| Formula | System | Functional | Remark | Log10 of the rate constant of the forward reaction in s⁻¹ (250 °C) |
|---|---|---|---|---|
| bare Mo(110) slab | reaction C2H5O* → C2H4 + OH* at a full inhibitor layer of ethanol (bound by EtOH → C2H5O* + ½ H2; 5.9 per nm²), 1.54 nm² cell | transition-state theory on rev-vdW-DF2//r2SCAN+rVV10 | r2SCAN+rVV10 missed its lab check on layers' densities and losses; the reference surface relaxed to a lower form; with estimated vibrations | 5.1 |
| non-crystalline HfO₂ with 6.7 surface OH groups per square nanometer | reaction C4H11O3Si* + H* → C4H10 + H2O3Si* at a full inhibitor layer of butyltrihydroxysilane (bound by Si(nBu)(OH)3 + OH* → SiC4H11O3* + H2O; 4.2 per nm²), 1.19 nm² cell | transition-state theory on optB88-vdW//r2SCAN+rVV10 | r2SCAN+rVV10 missed its lab check on layers' densities and losses; a higher saddle may lie on the way; one patch of a glass that a learned potential made; other bonds change too; with estimated vibrations | -12.3 |